With SevenNet-l3i5 (machine-learned potential), we obtain for the (100) face of iron aluminum fluoride FeAlF₅ (Immm) (7.2 Å film) a surface energy per unit area of 0.56 J/m². Calculations on the (001) face of titanium nitride TiN (18.8 Å film) with PET-OMat-S (machine-learned potential) yield a surface energy per unit area of 1.10 J/m². With r²SCAN, we obtain for the (100) face of lanthanum copper germanide LaCu₂Ge₂ (I4/mmm) (4.2 Å film) (remark: doubtful: it includes the strain energy of another functional's geometry) a surface energy per unit area of 1.34 J/m². In the lab, Fe (Im-3m) shows a mean surface energy of 1.95 J/m². Calculations on the (101̄1) face of hcp Fe (P6₃/mmc) (11.2 Å film) with MEAM (force field) yield a surface energy per unit area of 2.27 J/m².